Computed values

1. Zn2SeTe in Pmn21: Stillinger-Weber (force field) total energy with respect to the P3m1-ordered phase -5.728 meV per atom